Computed values

Task: estimate the MS2 result for AlIn$_{2}$O$_{6}$Sc [R3] (+2% uniaxial strain along [0001], other dimensions held).
Answer: calculated bandgap energy 2.83 eV

Q: What does PBE give for chalcopyrite AlCuS$_{2}$ [I$\bar{4}$2d] (+3% uniaxial strain along [100])?
A: The calculated bandgap energy is 1.57 eV.
In experiments on unstrained AlCuS2 (chalcopyrite, I-42d), the band gap is 3.49 eV.

Task: estimate the PBEsol result for Cu$_{2}$GeTe$_{3}$ [Imm2] (+2% biaxial strain in the (100) plane).
Answer: calculated bandgap energy 0.00 eV

Q: What does r2SCAN give for BiGa$_{2}$InO$_{6}$ [R3]?
A: The calculated bandgap energy is 2.11 eV.

Task: estimate the PBEsol result for GeO$_{4}$Sn [I4$_{1}$/a].
Answer: calculated bandgap energy 0.87 eV

Task: estimate the PBE result for AlHf2VO8 [I-4].
Answer: calculated bandgap energy 1.70 eV

Q: What does LDA give for Al$_{4}$Co [I4/m] (-0.8% uniaxial strain along [001])?
A: The calculated bandgap energy is 0.00 eV.

Q: What does SCAN give for Li3La [Fm-3m]?
A: The calculated bandgap energy is 0.00 eV.